{"formula": "cubic ruthenium monosilicide (RuSi)", "sg": "P213, No. 198", "case": "on the lattice of CoSi", "xc": "SevenNet-0 (machine-learned potential)", "remark": "without LO-TO splitting", "highest optical phonon frequency at Γ [1/cm]": 515}
{"formula": "ScTaTi4", "sg": "F-43m", "xc": "GGA-PBEsol", "net magnetic moment μ [μB/atom]": 1.05}
{"formula": "orthorhombic ordered Si3.5Ge1.5C2", "sg": "Imm2, No. 44", "xc": "LDA", "cell volume per atom [A^3/atom]": 13.5}
{"formula": "Pt3PdSi4", "sg": "Pm", "case": "+2.25% biaxial strain in the (010) plane", "xc": "LDA", "cell volume per atom [A^3/atom]": 14.9}
{"formula": "Co4NiSi10", "sg": "C2/m", "xc": "GGA-PBEsol", "remark": "doubtful: it includes the strain energy of another functional's geometry", "formation energy from the elements [eV/atom]": -0.57}
{"formula": "tetragonal Ba2 O6 Pb1 Zr1", "sg": "I4/m, No. 87", "xc": "GGA-PBEsol", "remark": "doubtful", "hole effective mass mh* harmonically averaged over directions [m0]": 2.672}
{"formula": "2H-tungsten ditelluride", "xc": "rVV10", "bulk elastic modulus [GPa]": 40}
{"formula": "NaI", "sg": "Fm-3m", "case": "+2.4% biaxial strain in the (110) plane", "xc": "PET-OMat-S (machine-learned potential)", "strain energy [meV per atom]": 3.568, "average in-plane normal stress (+ tensile, − compressive) [GPa]": 0.647}
{"formula": "Mn2AuZn", "sg": "P4/mmm", "case": "+2% uniaxial strain along [110]", "xc": "GGA-PBEsol", "average DOS within approximately ±0.4 eV of the Fermi level [states/eV per atom]": 0.673, "maximum spin magnetic moment on a single atom [Bohr magnetons]": 3.345, "strain energy [meV per atom]": 2.354, "uniaxial stress (+ tensile, − compressive) [GPa]": 2.656}
{"formula": "hexagonal tantalum phosphide (TaP)", "sg": "P-62m, No. 189", "xc": "GGA-PBE", "volumetric mass density [g/cm3]": 9.747, "nearest-neighbor distance averaged over all atoms [Å]": 2.439, "cell parameter a [Å]": 6.215, "lattice parameter c [Å]": 3.238, "average P-site bond length (5 nearest neighbors) [Å]": 2.494, "lab value": "TaP (I41md): density 11.143 g/cm³ (X-ray)"}
{"formula": "orthorhombic ordered W0.5Mo0.5", "sg": "Cmme, No. 67", "case": "at 6 GPa", "xc": "EAM (force field)", "cell volume per atom [A^3/atom]": 15.5}
{"formula": "hexagonal Ag1 Al1", "sg": "P-6m2, No. 187", "case": "+2.4% biaxial strain in the (0001) plane, other dimensions held", "xc": "r2SCAN+D3(BJ)", "average DOS within approximately ±0.2 eV of the Fermi level [states/eV per atom]": 0.234, "average Fermi velocity [10⁵ m/s]": 10.11, "strain energy [meV per atom]": 13.06, "average in-plane normal stress (+ tensile, − compressive) [GPa]": 5.399}